Within HSE06 ΔSCF on r2SCAN+rVV10 geometries, a surface Ge atom (bonded to 3 Ge, and to C of the adsorbate; 0.7 Å below the adsorbate-free surface's top heavy atom) beside intact adsorbed CO on Ge(100)-p(2×2) (clean, buckled dimers) (0.78 nm⁻² coverage) (remark: a 3p hole stands in for the 3d one) is found to have a BE(Ge 3d5/2) relative to E<sub>vac</sub> of the surface prior to adsorption (single-line experimental calibration) of 34.37 eV and a Ge 3d5/2 CLS relative to the substrate component of 0.54 eV.